Formula; System; Theory; Remark; Standard deviation over sites of the formation energy (charge +1) [eV]; Standard deviation over sites of the formation energy (charge -1, counting only the hydride at -1) [eV]
interstitial H in amorphous InGaZnO4 (cooled at 3 K/ps); Fermi level at the conduction band minimum, against ½H2; DD-PBE0; "a learned potential made the glass; not checked against measurements"; 0.18; 0.27